Calculated properties

r2SCAN meta-GGA run on Al2Ni3La (P6/mmm) finished: plasma frequency = 4.98 eV, rms Fermi velocity = 5.29 ×10⁵ m/s, resistivity times mean free path = 11.1 ×10⁻¹⁶ Ω m², lowest plasma frequency = 3.42 eV, highest plasma frequency = 7.14 eV, resistivity times mean free path along best axis = 6.02 ×10⁻¹⁶ Ω m²
r2SCAN meta-GGA run on Mg2SbN (P63/mmc) finished: plasma frequency = 6.49 eV, rms Fermi velocity = 16.9 ×10⁵ m/s, resistivity times mean free path = 19.7 ×10⁻¹⁶ Ω m², lowest plasma frequency = 0.11 eV, highest plasma frequency = 7.95 eV, resistivity times mean free path along best axis = 13.2 ×10⁻¹⁶ Ω m²
r2SCAN meta-GGA run on Ni6La12Si (Im-3) finished: plasma frequency = 1.98 eV, rms Fermi velocity = 2.00 ×10⁵ m/s, resistivity times mean free path = 27.5 ×10⁻¹⁶ Ω m²
r2SCAN meta-GGA run on RuNiSi (Pnma) finished: plasma frequency = 2.43 eV, rms Fermi velocity = 2.05 ×10⁵ m/s, resistivity times mean free path = 17.9 ×10⁻¹⁶ Ω m², lowest plasma frequency = 2.38 eV, highest plasma frequency = 2.49 eV, resistivity times mean free path along best axis = 16.8 ×10⁻¹⁶ Ω m²
r2SCAN meta-GGA run on GaNbMn2 (P4/mmm) finished: plasma frequency = 4.25 eV, rms Fermi velocity = 4.13 ×10⁵ m/s, resistivity times mean free path = 11.8 ×10⁻¹⁶ Ω m², lowest plasma frequency = 3.71 eV, highest plasma frequency = 5.17 eV, resistivity times mean free path along best axis = 8.64 ×10⁻¹⁶ Ω m²
r2SCAN meta-GGA run on Ga2RhLa2 (C2/m) finished: plasma frequency = 2.39 eV, rms Fermi velocity = 2.50 ×10⁵ m/s, resistivity times mean free path = 23.2 ×10⁻¹⁶ Ω m², lowest plasma frequency = 2.01 eV, highest plasma frequency = 2.82 eV, resistivity times mean free path along best axis = 18.2 ×10⁻¹⁶ Ω m²
r2SCAN meta-GGA run on AlAgPd6 (P4/mmm) finished: plasma frequency = 5.57 eV, rms Fermi velocity = 4.47 ×10⁵ m/s, resistivity times mean free path = 8.75 ×10⁻¹⁶ Ω m², lowest plasma frequency = 5.57 eV, highest plasma frequency = 5.58 eV, resistivity times mean free path along best axis = 8.40 ×10⁻¹⁶ Ω m²
r2SCAN meta-GGA run on CuPdY (P-6m2) finished: plasma frequency = 5.02 eV, rms Fermi velocity = 5.83 ×10⁵ m/s, resistivity times mean free path = 12.1 ×10⁻¹⁶ Ω m², lowest plasma frequency = 4.09 eV, highest plasma frequency = 5.43 eV, resistivity times mean free path along best axis = 10.6 ×10⁻¹⁶ Ω m²
r2SCAN meta-GGA run on Zr4N3 (C2/m) finished: plasma frequency = 3.58 eV, rms Fermi velocity = 4.40 ×10⁵ m/s, resistivity times mean free path = 17.7 ×10⁻¹⁶ Ω m², lowest plasma frequency = 3.17 eV, highest plasma frequency = 4.12 eV, resistivity times mean free path along best axis = 13.4 ×10⁻¹⁶ Ω m²
r2SCAN meta-GGA run on TlBe2Zr2 (Cmmm) finished: plasma frequency = 3.37 eV, rms Fermi velocity = 3.99 ×10⁵ m/s, resistivity times mean free path = 18.6 ×10⁻¹⁶ Ω m², lowest plasma frequency = 2.50 eV, highest plasma frequency = 4.15 eV, resistivity times mean free path along best axis = 13.6 ×10⁻¹⁶ Ω m²
r2SCAN meta-GGA run on Pt8Pd2Ta (C2/m) finished: plasma frequency = 3.17 eV, rms Fermi velocity = 2.34 ×10⁵ m/s, resistivity times mean free path = 13.7 ×10⁻¹⁶ Ω m², lowest plasma frequency = 2.93 eV, highest plasma frequency = 3.34 eV, resistivity times mean free path along best axis = 12.2 ×10⁻¹⁶ Ω m²
r2SCAN meta-GGA run on SnPt9Mn2 (P4/mmm) finished: plasma frequency = 4.18 eV, rms Fermi velocity = 3.84 ×10⁵ m/s, resistivity times mean free path = 12.0 ×10⁻¹⁶ Ω m², lowest plasma frequency = 3.70 eV, highest plasma frequency = 4.40 eV, resistivity times mean free path along best axis = 11.0 ×10⁻¹⁶ Ω m²
r2SCAN meta-GGA run on PdPt9Ga2 (P4/mmm) finished: plasma frequency = 4.08 eV, rms Fermi velocity = 3.26 ×10⁵ m/s, resistivity times mean free path = 10.4 ×10⁻¹⁶ Ω m², lowest plasma frequency = 3.57 eV, highest plasma frequency = 4.31 eV, resistivity times mean free path along best axis = 9.53 ×10⁻¹⁶ Ω m²
r2SCAN meta-GGA run on Cu3Zr (Pmmn) finished: plasma frequency = 4.14 eV, rms Fermi velocity = 4.00 ×10⁵ m/s, resistivity times mean free path = 12.1 ×10⁻¹⁶ Ω m², lowest plasma frequency = 3.42 eV, highest plasma frequency = 4.87 eV, resistivity times mean free path along best axis = 8.78 ×10⁻¹⁶ Ω m²
r2SCAN meta-GGA run on NbRhIr4 (Cmmm) finished: plasma frequency = 5.46 eV, rms Fermi velocity = 5.27 ×10⁵ m/s, resistivity times mean free path = 9.46 ×10⁻¹⁶ Ω m², lowest plasma frequency = 4.17 eV, highest plasma frequency = 6.38 eV, resistivity times mean free path along best axis = 7.15 ×10⁻¹⁶ Ω m²
r2SCAN meta-GGA run on NiCu2Zn (P4/mmm) finished: plasma frequency = 6.00 eV, rms Fermi velocity = 8.11 ×10⁵ m/s, resistivity times mean free path = 11.6 ×10⁻¹⁶ Ω m², lowest plasma frequency = 4.53 eV, highest plasma frequency = 6.61 eV, resistivity times mean free path along best axis = 9.78 ×10⁻¹⁶ Ω m²
r2SCAN+rVV10 run on Ba2Bi3Sb2 (C2/m) finished: plasma frequency = 3.75 eV, rms Fermi velocity = 6.95 ×10⁵ m/s, resistivity times mean free path = 25.8 ×10⁻¹⁶ Ω m², lowest plasma frequency = 2.17 eV, highest plasma frequency = 4.46 eV, resistivity times mean free path along best axis = 19.4 ×10⁻¹⁶ Ω m²
r2SCAN meta-GGA run on Pt3NdB (P4mm) finished: plasma frequency = 3.78 eV, rms Fermi velocity = 8.66 ×10⁵ m/s, resistivity times mean free path = 30.1 ×10⁻¹⁶ Ω m², lowest plasma frequency = 3.73 eV, highest plasma frequency = 3.88 eV, resistivity times mean free path along best axis = 28.0 ×10⁻¹⁶ Ω m²
r2SCAN meta-GGA run on Pd2RhFe (Pmmn) finished: plasma frequency = 4.76 eV, rms Fermi velocity = 4.30 ×10⁵ m/s, resistivity times mean free path = 13.2 ×10⁻¹⁶ Ω m², lowest plasma frequency = 4.65 eV, highest plasma frequency = 4.84 eV, resistivity times mean free path along best axis = 12.5 ×10⁻¹⁶ Ω m²
r2SCAN meta-GGA run on Sn3Cu2Ca2 (C2/m) finished: plasma frequency = 4.75 eV, rms Fermi velocity = 6.40 ×10⁵ m/s, resistivity times mean free path = 15.3 ×10⁻¹⁶ Ω m², lowest plasma frequency = 4.07 eV, highest plasma frequency = 5.21 eV, resistivity times mean free path along best axis = 12.3 ×10⁻¹⁶ Ω m²
r2SCAN meta-GGA run on ScRh2Al (P4/mmm) finished: plasma frequency = 3.03 eV, rms Fermi velocity = 6.01 ×10⁵ m/s, resistivity times mean free path = 34.3 ×10⁻¹⁶ Ω m², lowest plasma frequency = 2.54 eV, highest plasma frequency = 3.83 eV, resistivity times mean free path along best axis = 24.4 ×10⁻¹⁶ Ω m²
r2SCAN meta-GGA run on CuAg2S2 (Immm) finished: plasma frequency = 3.51 eV, rms Fermi velocity = 5.05 ×10⁵ m/s, resistivity times mean free path = 22.7 ×10⁻¹⁶ Ω m², lowest plasma frequency = 1.30 eV, highest plasma frequency = 4.44 eV, resistivity times mean free path along best axis = 15.1 ×10⁻¹⁶ Ω m²
r2SCAN+U run on CoRhNbO6 (P42nm) finished: plasma frequency = 0.28 eV, rms Fermi velocity = 0.91 ×10⁵ m/s, resistivity times mean free path = 645 ×10⁻¹⁶ Ω m², lowest plasma frequency = 0.23 eV, highest plasma frequency = 0.30 eV, resistivity times mean free path along best axis = 592 ×10⁻¹⁶ Ω m²
r2SCAN meta-GGA run on Ni2FeP (Pnma) finished: plasma frequency = 2.85 eV, rms Fermi velocity = 3.03 ×10⁵ m/s, resistivity times mean free path = 21.4 ×10⁻¹⁶ Ω m², lowest plasma frequency = 2.32 eV, highest plasma frequency = 3.40 eV, resistivity times mean free path along best axis = 15.7 ×10⁻¹⁶ Ω m²
r2SCAN meta-GGA run on Pt3Ta5 (Cmmm) finished: plasma frequency = 4.16 eV, rms Fermi velocity = 3.89 ×10⁵ m/s, resistivity times mean free path = 12.2 ×10⁻¹⁶ Ω m², lowest plasma frequency = 3.25 eV, highest plasma frequency = 4.61 eV, resistivity times mean free path along best axis = 10.0 ×10⁻¹⁶ Ω m²
r2SCAN meta-GGA run on PtPdMg3 (Cmcm) finished: plasma frequency = 6.20 eV, rms Fermi velocity = 9.04 ×10⁵ m/s, resistivity times mean free path = 12.0 ×10⁻¹⁶ Ω m², lowest plasma frequency = 5.27 eV, highest plasma frequency = 6.66 eV, resistivity times mean free path along best axis = 9.95 ×10⁻¹⁶ Ω m²
r2SCAN meta-GGA run on Ni4Zn5Ga (C2/m) finished: plasma frequency = 5.08 eV, rms Fermi velocity = 5.60 ×10⁵ m/s, resistivity times mean free path = 11.5 ×10⁻¹⁶ Ω m², lowest plasma frequency = 4.53 eV, highest plasma frequency = 5.37 eV, resistivity times mean free path along best axis = 9.57 ×10⁻¹⁶ Ω m²
r2SCAN meta-GGA run on CuPd2Mn (P4/mmm) finished: plasma frequency = 5.85 eV, rms Fermi velocity = 8.24 ×10⁵ m/s, resistivity times mean free path = 12.7 ×10⁻¹⁶ Ω m², lowest plasma frequency = 5.84 eV, highest plasma frequency = 5.88 eV, resistivity times mean free path along best axis = 12.5 ×10⁻¹⁶ Ω m²
r2SCAN+rVV10 run on InCaAs (P4/nmm) finished: plasma frequency = 3.58 eV, rms Fermi velocity = 6.88 ×10⁵ m/s, resistivity times mean free path = 28.1 ×10⁻¹⁶ Ω m², lowest plasma frequency = 2.40 eV, highest plasma frequency = 4.04 eV, resistivity times mean free path along best axis = 22.7 ×10⁻¹⁶ Ω m²
r2SCAN meta-GGA run on Cd5HgO6 (C2/m) finished: plasma frequency = 0.82 eV, rms Fermi velocity = 2.73 ×10⁵ m/s, resistivity times mean free path = 313 ×10⁻¹⁶ Ω m², lowest plasma frequency = 0.76 eV, highest plasma frequency = 0.88 eV, resistivity times mean free path along best axis = 235 ×10⁻¹⁶ Ω m²
r2SCAN meta-GGA run on La2Ag4InGa3 (P-4m2) finished: plasma frequency = 4.85 eV, rms Fermi velocity = 5.70 ×10⁵ m/s, resistivity times mean free path = 13.2 ×10⁻¹⁶ Ω m², lowest plasma frequency = 4.29 eV, highest plasma frequency = 5.10 eV, resistivity times mean free path along best axis = 11.8 ×10⁻¹⁶ Ω m²
r2SCAN meta-GGA run on RhIrPdPt (R3m) finished: plasma frequency = 6.50 eV, rms Fermi velocity = 4.35 ×10⁵ m/s, resistivity times mean free path = 5.95 ×10⁻¹⁶ Ω m², lowest plasma frequency = 5.26 eV, highest plasma frequency = 7.04 eV, resistivity times mean free path along best axis = 5.02 ×10⁻¹⁶ Ω m²